FeTi16Sn3O40 (P1); r2SCAN meta-GGA; maximum local magnetic moment 3.10 Bohr magnetons; μ_0M_s 0.00 T; energy change from FM to the most stable non-FM ordering -4 meV per magnetic atom
SrRh2 (Fd-3m); r2SCAN meta-GGA; net magnetization 0.17 Bohr magnetons per atom
LaPm2Si4 (Immm); r2SCAN meta-GGA; ΔH<sub>f</sub> -0.82 eV/atom
TaBeGa (Imma), (121) surface; r2SCAN meta-GGA; E<sub>vac</sub> − E<sub>F</sub> 4.36 eV
Ba<sub>7</sub>Zn<sub>8</sub>HfC<sub>8</sub>O<sub>24</sub>F<sub>16</sub> (P1); r2SCAN meta-GGA; mean atomic volume 13.0 Å3/atom
Sc<sub>2</sub>YN<sub>3</sub> (P-3m1); G0W0@r2SCAN (with r2SCAN's spin-orbit coupling added); calculated spin-orbit-corrected G0W0 minimum direct gap 1.86 eV; smallest vertical gap minus band gap by single-shot GW including spin-orbit effects 0.81 eV
RhLiNa<sub>2</sub>H<sub>4</sub> (I4/mmm); r2SCAN meta-GGA; mean atomic volume 10.8 Å3/atom
Y2Cu2Ag (P4/mbm), (221) surface; r2SCAN+rVV10; E<sub>vac</sub> − E<sub>F</sub> 3.20 eV
In<sub>7</sub>Zn<sub>8</sub>BP<sub>8</sub>S<sub>8</sub> (R3m), spin-unpolarized; B3LYP; mean atomic volume 22.9 Å3/atom
ZrBaTeO<sub>6</sub> (0001) surface (P-31c); r2SCAN meta-GGA; IP 4.76 eV
Mo2Ir2PtB5 (Imm2), (010) surface; RPA, on RPBE's structures; ΔE<sub>ads</sub> of CO at the RPA level -1.86 eV
ZrLaSbO<sub>6</sub> (P312); HSE06 hybrid DFT; net magnetization 0.00 Bohr magnetons per atom
YAg3Cl6 (R-3); r2SCAN meta-GGA; ΔH<sub>f</sub> -1.43 eV/atom
Zr<sub>3</sub>Ho<sub>4</sub>O<sub>12</sub> (P-1); HSE06 hybrid DFT (remark: 4f levels left out); calculated E<sub>g</sub>^dir 5.99 eV; calculated E<sub>g</sub> (with SOC) 5.84 eV
dicalcium manganate (Cmce); r2SCAN+rVV10; mean atomic volume 11.4 Å3/atom
CaTi2SnO6 (Pmn21); HSE06 hybrid DFT; calculated E<sub>g</sub>^dir 2.10 eV; calculated E<sub>g</sub> (with SOC) 2.09 eV